Simulation summary

| formula | case | functional | remark | In 3d core-level binding energy shift relative to the In average in the defect-free film [eV] |
|---|---|---|---|---|
| amorphous InGaZnO4 of low density (4.75 g/cm³) | In atom (with a share of the trapped electrons; neighbours O at 2.13, 2.15, 2.19, 2.22 and 2.46 Å; nearest metal Ga at 2.62 Å; 3.14 Å from the defect) at interstitial H (charge -1; as a hydroxyl; nearest metals Ga at 2.4 Å, Zn at 2.5 Å, In at 2.5 Å, Zn at 3.0 Å and In at 3.0 Å) | r2SCAN ΔSCF | not checked against measurements; a learned potential made the glass; it may ionize in a larger cell; metals trap two of the electrons, and in HSE06 such forms are almost never as stable as charge +1; without the cell's charged background, about 0.2 eV higher per unit of positive charge | -0.78 |